{"formula": "InGaZnO4", "sg": "P2/m", "case": "interstitial N, Ga and Zn ordered in rows, charge +2, spin 1/2, about Cs symmetry, nucleus: Ga with 5 O at 1.83 to 2.09 Å, 2.47 Å from the atom with the most spin", "xc": "PBEsol on HSE06 geometries", "remark": "the sign means little, as η is near 1", "quadrupole coupling eQVzz/h of ⁶⁹Ga [MHz]": -34.1}
{"formula": "monoclinic Ga2O3", "case": "point defect N_i, charge +2, spin 1/2, about C1 symmetry, nucleus: Ga with 6 O at 1.91 to 2.17 Å, 3.28 Å from the atom with the most spin", "xc": "r²SCAN on HSE06 geometries", "quadrupole coupling eQVzz/h of ⁶⁹Ga [MHz]": 23.5, "net spin on the atom (in its Voronoi cell) [electrons]": 0.007}
{"formula": "α-GaN", "case": "point defect Fe_i, charge +3, spin 5/2, about C3v symmetry, nucleus: Ga with 4 N at 1.88 to 2.06 Å and 1 Fe at 2.54 Å, 2.54 Å from the atom with the most spin, mean of 3 alike", "xc": "HSE06", "remark": "the sign means little, as η is near 1", "quadrupole coupling eQVzz/h of ⁶⁹Ga [MHz]": -43.6, "field-gradient asymmetry η": 0.91}